DFT results

monoclinic HfO2 (space group P2_1/c, No. 14), Tc dopant on a Hf site, net magnetization 2 μB (q = +1), 3 μB (q = 0); HISS (remark: from an extrapolated curve; such barriers missed their lab check, and real ones can be far lower); ΔEb for electron capture, q = +1 (classical, from potential energy curves along the configuration coordinate) 1.69 eV
quartz (SiO2) (space group P3_221, No. 154), Mg dopant on a Si site, net magnetization 1 μB (q = -1), 0 μB (q = -2); DD-r2SCAN (remark: such barriers missed their lab check, and real ones can be far lower); ΔEb for electron capture, q = -1 (classical, from potential energy curves along the configuration coordinate) 2.35 eV; activation barrier for capture of a hole at charge -2, Marcus model 1.65 eV
InGaZnO4 (space group P2/m), Hf on In's site next to a vacancy of O, with its cations ordered, on the In site with 6 O neighbours at a mean 2.19 Å and the O site with 3 In + 1 Zn neighbours at a mean 2.12 Å, net spin 1 μB at charge +2 and 0 μB at charge +1, in a metastable form at charge +2; DD-r2SCAN (remark: one charge is never the lowest (negative U); the pair isn't bound at some charges; one vibration describes it poorly; from an extrapolated curve; such barriers missed their lab check, and real ones can be far lower); ΔEb for electron capture, q = +2 (classical, from potential energy curves along the configuration coordinate) 0.01 eV
α-Al2O3 (space group R-3c), P on Al's site, net spin 1 μB at charge -3 and 0 μB at charge -4; DFT-HSE06 (remark: one charge is never the lowest (negative U); an unsure charge correction; such barriers missed their lab check, and real ones can be far lower); ΔEb for electron capture, q = -3 (classical, from potential energy curves along the configuration coordinate) 0.12 eV; Marcus barrier height for electron trapping at the defect with charge -3 0.10 eV
zinc-blende SiGe (space group F-43m), Mn on Si's site, an ordered alloy, net spin 2 μB at charge +1 and 3 μB at charge 0; HISS (remark: may be a broken-symmetry spin state; from an extrapolated curve; such barriers missed their lab check, and real ones can be far lower); ΔEb for electron capture, q = +1 (classical, from potential energy curves along the configuration coordinate) 2.20 eV; hole capture barrier Eb (classical, CCD, initial charge state q = 0) 0.02 eV
Ge, complex of a substitutional Sn atom and H at an interstitial site, spin magnetic moments of 0 and 1 μB in charge states +1 and 0, respectively, metastable in charge state +1; DD-r2SCAN (remark: one charge is never the lowest (negative U); the pair isn't bound at some charges; one charge would lose its carrier to a band; the carrier changes its orbital on the way; from an extrapolated curve; such barriers missed their lab check, and real ones can be far lower); ΔEb for electron capture, q = +1 (classical, from potential energy curves along the configuration coordinate) 1.99 eV
MgO, P dopant on an O site, net magnetization 1 μB (q = +2), 2 μB (q = +1); DFT-HSE06 (remark: one charge is never the lowest (negative U); a lower electronic state was found; one vibration describes it poorly; such barriers missed their lab check, and real ones can be far lower); ΔEb for electron capture, q = +2 (classical, from potential energy curves along the configuration coordinate) 0.63 eV; Marcus barrier height for electron trapping at the defect with charge +2 0.50 eV; hole capture barrier Eb (classical, CCD, initial charge state q = +1) 0.00 eV; activation barrier for capture of a hole at charge +1, Marcus model 0.06 eV
ZnO, O vacancy, net magnetization 1 μB (q = +1), 0 μB (q = 0); DD-r2SCAN (remark: one charge is never the lowest (negative U); from an extrapolated curve; such barriers missed their lab check, and real ones can be far lower); ΔEb for electron capture, q = +1 (classical, from potential energy curves along the configuration coordinate) 0.02 eV
4H-SiC (space group P63mc), interstitial Si, net spin 0 μB at charge +4 and 1 μB at charge +3, in a metastable form at charge +3; DFT-r2SCAN (remark: one charge is never the lowest (negative U); an unsure charge correction; the carrier changes its orbital on the way; such barriers missed their lab check, and real ones can be far lower); hole capture barrier Eb (classical, CCD, initial charge state q = +3) 0.49 eV
GaN, Ti at an interstitial site, net magnetization 1 μB (q = +3), 2 μB (q = +2); DFT-HSE06 (remark: one vibration describes it poorly; from an extrapolated curve; such barriers missed their lab check, and real ones can be far lower); ΔEb for electron capture, q = +3 (classical, from potential energy curves along the configuration coordinate) 0.04 eV; hole capture barrier Eb (classical, CCD, initial charge state q = +2) 1.49 eV
β-Si3N4, Zr dopant on a Si site, net magnetization 1 μB (q = -1), 0 μB (q = -2); DFT-r2SCAN (remark: from an extrapolated curve; such barriers missed their lab check, and real ones can be far lower); hole capture barrier Eb (classical, CCD, initial charge state q = -2) 1.81 eV
Si, complex of a substitutional Pt atom and a substitutional Sn atom, net magnetization 0 μB (q = +2), 1 μB (q = +1); DD-r2SCAN (remark: from an extrapolated curve; such barriers missed their lab check, and real ones can be far lower); ΔEb for electron capture, q = +2 (classical, from potential energy curves along the configuration coordinate) 1.97 eV
β-Ga2O3 (space group C2/m, No. 12), C at an interstitial site, spin magnetic moments of 1 and 0 μB in charge states +3 and +2, respectively, metastable in charge state +3; HISS (remark: one charge is never the lowest (negative U); one vibration describes it poorly; the host also self-traps holes; such barriers missed their lab check, and real ones can be far lower); hole capture barrier Eb (classical, CCD, initial charge state q = +2) 0.07 eV; activation barrier for capture of a hole at charge +2, Marcus model 0.08 eV
CuAu-I ordered InGaAs2, In antisite on the As site, net magnetization 1 μB (q = +1), 0 μB (q = 0); HISS (remark: such barriers missed their lab check, and real ones can be far lower); ΔEb for electron capture, q = +1 (classical, from potential energy curves along the configuration coordinate) 0.13 eV; Marcus barrier height for electron trapping at the defect with charge +1 0.14 eV; activation barrier for capture of a hole at charge 0, Marcus model 0.00 eV
monoclinic ZrO2 (space group P21/c), Al on Zr's site, net spin 2 μB at charge +1 and 1 μB at charge 0; DFT-HSE06 (remark: the same atoms are lower as another defect; the host also self-traps holes; from an extrapolated curve; such barriers missed their lab check, and real ones can be far lower); hole capture barrier Eb (classical, CCD, initial charge state q = 0) 0.06 eV; activation barrier for capture of a hole at charge 0, Marcus model 0.06 eV
cubic BAs, Co dopant on a B site, net magnetization 2 μB (q = 0), 3 μB (q = -1); DFT-HSE06 (remark: from an extrapolated curve; such barriers missed their lab check, and real ones can be far lower); hole capture barrier Eb (classical, CCD, initial charge state q = -1) 0.32 eV
HfZrO4 (space group Pc), W on Hf's site, net spin 1 μB at charge -3 and 0 μB at charge -4; DFT-HSE06 (remark: such barriers missed their lab check, and real ones can be far lower); ΔEb for electron capture, q = -3 (classical, from potential energy curves along the configuration coordinate) 0.18 eV; Marcus barrier height for electron trapping at the defect with charge -3 0.14 eV
cubic diamond (C), substitutional Hf atom, net magnetization 1 μB (q = +1), 0 μB (q = 0); DD-r2SCAN (remark: from an extrapolated curve; such barriers missed their lab check, and real ones can be far lower); hole capture barrier Eb (classical, CCD, initial charge state q = 0) 0.12 eV
GaP, Tc dopant on a Ga site, net magnetization 1 μB (q = +1), 0 μB (q = 0); DD-r2SCAN (remark: such barriers missed their lab check, and real ones can be far lower); hole capture barrier Eb (classical, CCD, initial charge state q = 0) 0.13 eV; activation barrier for capture of a hole at charge 0, Marcus model 0.12 eV